First-principles data

## ordered zinc-blende Si0.5Ge0.5, interstitial vanadium diffusion, charge state +2, unpaired electrons: 3
HSE06 hybrid DFT results
migration energy Em for 3D transport: 1.45 eV

## Al2O3 (R-3c), Ga migration by the interstitial mechanism, corundum, charge +1
r2SCAN meta-GGA results
migration barrier for 3D percolation: 1.84 eV

## In2Ba3O6 (I4/mmm, tetragonal), Ba vacancy migration, ion charge: 2, path: the easiest
HSE06 on a learned potential's paths results
migration energy ΔEm: 1.14 eV

## bixbyite Y2O3, Ti_i migration, charge state +2, unpaired electrons: 2
r2SCAN meta-GGA results
remark: this method missed its lab check
migration energy Em for 3D transport: 2.01 eV

## Ag2MgSiTe4 (I-42m), Ag migration by the interstitial mechanism, charge: 1, path: the easiest
HSE06 on a learned potential's paths results
migration energy ΔEm: 0.23 eV

## zinc-blende GaAs, Si_i migration, charge state 0
HSE06 hybrid DFT results
migration barrier for 3D percolation: 0.75 eV

## Sr3Ba3As2P4 (P-62m, hexagonal), Ba vacancy migration, ion charge: 2, path: the easiest
r2SCAN+rVV10 on a learned potential's paths results
migration energy ΔEm: 1.14 eV

## 3C-SiC, migration of the N_C–V_C pair, charge state +2, unpaired electrons: 1
HSE06 hybrid DFT results
migration barrier for 3D percolation: 4.47 eV
highest saddle-point energy for solute jumps: 4.33 eV

## zircon-type HfSiO4, Zn_i migration, charge state 0
HSE06 hybrid DFT results
migration energy (Em) parallel to [0 0 1]: 0.69 eV

## anatase TiO2, migration of the Zr_Ti–V_Ti pair, charge state -4
HSE06 hybrid DFT results
remark: The r2SCAN search in 96 sites also met a path whose top is at only about 2.0 eV
migration barrier for 3D percolation: 2.70 eV
highest saddle-point energy for solute jumps: 2.86 eV

## zinc-blende GaSb, Cu_i migration, charge state +1
RPA+ on HSE06's orbitals results
migration energy Em for 3D transport: 0.14 eV

## bixbyite In2O3, As_i migration, charge state +3
CCSD(T) embedded in RPA+ results
remark: this method missed its lab check
migration energy Em for 3D transport: 1.64 eV

## Y3Al5O12 (Ia-3d), Ar migration by the interstitial mechanism, garnet, charge 0
r2SCAN meta-GGA results
remark: In r2SCAN a form with the displaced host atom further from the guest, or the host further rearranged, lies up to 0.5 eV below the lowest compact form
migration barrier for 3D percolation: 0.46 eV

## wurtzite AlN, migration of the Sc_Al–V_Al pair, charge state -3
r2SCAN meta-GGA results
remark: this method missed its lab check
hopping barrier within the (0 0 1) plane: 2.49 eV

## zinc-blende BAs, Au_i migration, charge state +1
r2SCAN meta-GGA results
migration barrier for 3D percolation: 0.68 eV

## rutile GeO2, migration of the N_O–V_O pair, charge state +1
CCSD(T) embedded in RPA+ results
remark: this method missed its lab check
migration energy Em for 3D transport: 2.59 eV

## zinc-blende BN, Mn_i migration, charge state +2, unpaired electrons: 1
RPA+ on r2SCAN's orbitals results
remark: If the spin changes on the way, to 3 unpaired electrons, the barrier in r2SCAN could be as low as 2.72 eV; If the spin changes on the way, to 3 unpaired electrons, the barrier in HSE06 could be as low as 2.59 eV; this method missed its lab check
migration energy Em for 3D transport: 2.80 eV

## Si3N4, Mg migration by the interstitial mechanism, β-phase, charge +2
RPA+ on r2SCAN's orbitals results
remark: this method missed its lab check
energy barrier to migration along [0 0 1]: 0.10 eV

## TiS (P-6m2), S migration by the interstitial mechanism, path: the easiest
r2SCAN on a learned potential's paths results
migration energy ΔEm: 2.09 eV

## diamond-cubic C, Mn_i migration, charge state +1
HSE06 hybrid DFT results
migration energy Em for 3D transport: 1.98 eV

## wurtzite GaN, Co_i migration, charge state +1, unpaired electrons: 2
HSE06 hybrid DFT results
remark: this method missed its lab check
hopping barrier within the (0 0 1) plane: 1.24 eV

## zinc-blende CdTe, Mn_i migration, charge state +2, unpaired electrons: 5
RPA+ on r2SCAN's orbitals results
remark: The lowest form's or the saddle's largest moves, in the smaller cell and then in HSE06, add up to over 0.8 Å, so HSE06's value is less sure; this method missed its lab check
migration energy Em for 3D transport: 0.57 eV

## orthorhombic Si2N2O, B_i migration, charge state -1
RPA+ on HSE06's orbitals results
remark: this method missed its lab check
hopping barrier within the (0 0 1) plane: 3.36 eV

## zinc-blende ZnTe, Li_i migration, charge state +1
HSE06 hybrid DFT results
remark: this method missed its lab check
migration energy Em for 3D transport: 0.34 eV